Computed values

r2SCAN meta-GGA run on RhIr2Al4 (space group R-3m) finished: average DOS within approximately ±0.2 eV of the Fermi level = 0.404 states/eV per atom
HSE06 hybrid DFT run on Ga3Al2N3As2 (space group R3m) finished: average DOS within approximately ±0.2 eV of the Fermi level = 0.083 states/eV per atom
DFT (PBEsol) run on TiGe (space group No. 123) finished: average DOS within approximately ±0.2 eV of the Fermi level = 0.792 states/eV per atom
HSE06 hybrid DFT run on Sr2Au3Ge (space group No. 166) finished: average DOS within approximately ±0.2 eV of the Fermi level = 0.354 states/eV per atom, shear modulus (VRH average) = 22.74 GPa, Hill-averaged Young's modulus = 61.10 GPa, C11 = 100.8 GPa, C12 = 48.22 GPa, C13 = 48.97 GPa
DFT-LDA run on Pt3TeS2Se3 (space group No. 8) finished: average DOS within approximately ±0.2 eV of the Fermi level = 0.196 states/eV per atom
DFT (PBEsol) run on HfNi6Ga (space group P4/mmm) finished: average DOS within approximately ±0.2 eV of the Fermi level = 0.769 states/eV per atom, shear modulus (VRH average) = 88.56 GPa, Hill-averaged Young's modulus = 232.2 GPa, C11 = 283.0 GPa, C12 = 158.3 GPa, C13 = 173.6 GPa
DFT-LDA run on In5N3Sb2 (space group No. 166) finished: average DOS within approximately ±0.2 eV of the Fermi level = 0.312 states/eV per atom
WC run on HgSn3Te3Se (space group No. 38), with the lattice vectors of PbSn3Te3Se finished: average DOS within approximately ±0.2 eV of the Fermi level = 0.093 states/eV per atom
HSE06 hybrid DFT run on V5Ni (space group No. 10), +1.5% biaxial strain in (001), no Poisson relaxation finished: average DOS within approximately ±0.2 eV of the Fermi level = 0.851 states/eV per atom, strain energy = 7.904 meV per atom, mean in-plane stress σ∥ (positive = tensile) = 6.343 GPa
BEEF-vdW run on CuAl (space group No. 221), +2.4% biaxial strain in (001), no Poisson relaxation finished: average DOS within approximately ±0.2 eV of the Fermi level = 0.367 states/eV per atom, avg. Fermi velocity vF = 9.342 10⁵ m/s, mean in-plane stress σ∥ (positive = tensile) = 3.759 GPa
HSE12s run on FeB-type HfSi, +1.5% biaxial strain in (100), no Poisson relaxation finished: average DOS within approximately ±0.2 eV of the Fermi level = 0.183 states/eV per atom, strain energy = 8.911 meV per atom, mean in-plane stress σ∥ (positive = tensile) = 5.376 GPa
r2SCAN meta-GGA run on Y3NiGa3Si2 (space group No. 189) finished: average DOS within approximately ±0.2 eV of the Fermi level = 0.443 states/eV per atom
HSE06 hybrid DFT run on CrB-type YSi (space group No. 63) finished: average DOS within approximately ±0.2 eV of the Fermi level = 0.426 states/eV per atom, avg. Fermi velocity vF = 5.222 10⁵ m/s
optB86b-vdW run on Ta2W4Ti (space group No. 166) finished: average DOS within approximately ±0.2 eV of the Fermi level = 0.973 states/eV per atom
r2SCAN meta-GGA run on PdNiO2 (space group No. 166), +0.5% (0001) biaxial strain finished: average DOS within approximately ±0.2 eV of the Fermi level = 0.590 states/eV per atom, avg. Fermi velocity vF = 3.073 10⁵ m/s, strain energy = 0.552 meV per atom, mean in-plane stress σ∥ (positive = tensile) = 1.608 GPa
DFT (PBEsol) run on YNiInSi2 (space group No. 119) finished: average DOS within approximately ±0.2 eV of the Fermi level = 0.405 states/eV per atom, shear modulus (VRH average) = 27.82 GPa, Hill-averaged Young's modulus = 76.97 GPa, C11 = 168.1 GPa, C12 = 82.38 GPa, C13 = 78.85 GPa
MS-B86bl run on InGa2AsBi2 (space group No. 119), with the lattice vectors of InGa2AsSb2 finished: average DOS within approximately ±0.2 eV of the Fermi level = 0.085 states/eV per atom
r2SCAN meta-GGA run on ZrPt2In (space group No. 225) finished: average DOS within approximately ±0.2 eV of the Fermi level = 0.547 states/eV per atom, avg. Fermi velocity vF = 6.356 10⁵ m/s
BLYP run on La2Co4Ge3As (space group Amm2) finished: average DOS within approximately ±0.2 eV of the Fermi level = 0.734 states/eV per atom, spin polarization P close to the Fermi level = 21.32 %, maximum local spin moment = 0.657 μ_B
r2SCAN meta-GGA run on Ti4IrAg (space group No. 123) finished: average DOS within approximately ±0.2 eV of the Fermi level = 0.494 states/eV per atom
DFT (PBEsol) run on ZrRhPdAu (space group Pmmm), +1.6% uniaxial strain along [010], other dimensions held finished: average DOS within approximately ±0.2 eV of the Fermi level = 0.213 states/eV per atom, avg. Fermi velocity vF = 3.461 10⁵ m/s, strain energy = 3.791 meV per atom, uniaxial stress (tension positive) = 4.641 GPa
r2SCAN meta-GGA run on TiMoCN (space group No. 166), with the lattice vectors of TiNbCN finished: average DOS within approximately ±0.2 eV of the Fermi level = 0.537 states/eV per atom
r2SCAN meta-GGA run on CaCo3SnGe (space group P-6m2), on the lattice of CaRh3SnGe finished: average DOS within approximately ±0.2 eV of the Fermi level = 0.634 states/eV per atom, maximum local spin moment = 1.569 μ_B
HISS run on Ta2WVC2 (space group No. 6) finished: average DOS within approximately ±0.2 eV of the Fermi level = 0.345 states/eV per atom
HSE06 hybrid DFT run on TiGe2 (space group No. 180) finished: average DOS within approximately ±0.2 eV of the Fermi level = 0.346 states/eV per atom
HSE06 hybrid DFT run on LaPtSn (space group No. 187), -1.2% (11-20) biaxial strain finished: average DOS within approximately ±0.2 eV of the Fermi level = 0.310 states/eV per atom, avg. Fermi velocity vF = 6.301 10⁵ m/s, strain energy = 1.617 meV per atom, mean in-plane stress σ∥ (positive = tensile) = -0.938 GPa
HSE06 hybrid DFT run on BaInZn2Ge (space group Imm2) finished: average DOS within approximately ±0.2 eV of the Fermi level = 0.196 states/eV per atom
DFT (PBEsol) run on BaRh2GeAs (space group I4mm), -1.5% biaxial strain in the (001) plane finished: average DOS within approximately ±0.2 eV of the Fermi level = 0.430 states/eV per atom, strain energy = 4.557 meV per atom, mean in-plane stress σ∥ (positive = tensile) = -2.418 GPa
DFT-LDA run on SrNiAuCd (space group No. 160), +1.5% (11-20) biaxial strain finished: average DOS within approximately ±0.2 eV of the Fermi level = 0.473 states/eV per atom, avg. Fermi velocity vF = 5.274 10⁵ m/s, strain energy = 2.317 meV per atom, mean in-plane stress σ∥ (positive = tensile) = 1.181 GPa
r2SCAN meta-GGA run on TaRhAgCu (space group No. 216), with the lattice vectors of TaRhCoCu finished: average DOS within approximately ±0.2 eV of the Fermi level = 0.799 states/eV per atom, avg. Fermi velocity vF = 2.960 10⁵ m/s
r2SCAN meta-GGA run on Nb2Mo3 (space group No. 166), P = 2 GPa finished: average DOS within approximately ±0.2 eV of the Fermi level = 0.533 states/eV per atom
DFT-LDA run on Ru5Cu3 (space group No. 187) finished: average DOS within approximately ±0.2 eV of the Fermi level = 0.714 states/eV per atom